{"formula": "initially bare Cu(100), then modified (added Cl: 7.9 per nm²)", "case": "recoil ejection of CuCl from the surface, kick along the outward normal to the group CuCl as a whole with ligands that it shared with its neighbours, which has 8 Cu-Cu, 1 Cu-Cl and 3 Cl-Cu bonds to the surface and whose Cu lies 1.66 Å below the highest atom, 1.01 nm² cell at 0 K", "xc": "RPBE on r2SCAN geometries", "remark": "the same calculation in r2SCAN missed its lab check on differences between elements' cohesive energies", "frozen-fragment dissociation energy for loss of neutral CuCl [eV]": 2.77}